DFT results

V3Mn4Si (R-3m); r²SCAN (remark: doubtful: it includes the strain energy of another functional's geometry); formation energy -0.29 eV per atom
CrRu2MgZn (Pmmn); GGA-PBEsol; density of states within about 0.4 eV of the Fermi energy 0.787 states/eV per atom
Fe2S3N (C2/m), C2/m order with 50% unlike pairs; PET-OMat-S (machine-learned potential); bulk elastic modulus 180 GPa
HfTaW2C4 (C2/m), -0.8% equibiaxial strain in (001); r²SCAN; density of states within about 0.2 eV of the Fermi energy 0.195 states/eV per atom; energy relative to the unstrained structure 3.392 meV atom⁻¹; average in-plane normal stress (+ tensile, − compressive) -6.117 GPa
Ni2CoSn (F-43m); GGA-PBEsol; average band velocity magnitude at EF 1.847 10⁵ m/s; spin polarisation in the vicinity of the Fermi level -46.56 %; maximum spin magnetic moment on a single atom 0.571 μ_B
VSn2PtS8 (P-3m1), at the lattice parameters of VSn2PtSe8; PBEsol+DMFT; largest paramagnetic-state d-shell local moment at long times 1.210 μ_B; largest instantaneous d-electron local moment 1.983 μ_B; quasiparticle mass renormalisation 2.309
Sc2InGa2N5 (R3m), at 1.5 GPa; r²SCAN; mean atomic volume 10.8 Å³/atom
WO2 (I41/amd); TM (remark: doubtful); density of states within about 0.2 eV of the Fermi energy 0.282 states/eV per atom
Cd4SSe2Te (Pmm2), at 2 GPa; GGA-PBEsol; mean atomic volume 27.7 Å³/atom
SrPbHf2O6 (P4/mmm); SevenNet-0 (machine-learned potential) (remark: without LO-TO splitting); top zone-centre optical mode 760 cm-1
Al2Co3 (R-3m); r²SCAN; magnetization M 0.84 μB per atom
BaSrPdAg3Ga4 (I212121); r²SCAN; longest Pd–X distance (X = first-shell neighbor) 2.588 Å